{"compound": "bare W(110) versus methylated amorphous SiO2 (a model of SiOCH), with 2.8 Si-CH3 and 1.4 OH per nm²", "system": "initial uptake of tricarbonyl(2,3-dimethylbutadiene)ruthenium with no inhibitor, precursor at 10 Pa", "method": "transition-state theory on rev-vdW-DF2//r2SCAN+rVV10 (no better than guessing on published processes)", "remark": "this method missed its lab check on sticking probabilities; first steps on ideal surfaces, not a film's selectivity; one patch of a glass that a learned potential made; the limits are for a further step that takes 1 s or no time; the slab may have a lower form; this approach missed its lab check on selectivity; uptake on SiOCH may be too low; uptake on W(110) may be too high", "log10 uptake-rate ratio, W(110) over SiOCH, at 250 °C (lower bound)": 12.6, "log10 uptake-rate ratio, W(110) over SiOCH, at 350 °C (lower bound)": 11.6, "upper limit of log10 of the uptake rate on W(110) over that on SiOCH at 250 °C": 15.0, "upper limit of log10 of the uptake rate on W(110) over that on SiOCH at 350 °C": 14.0}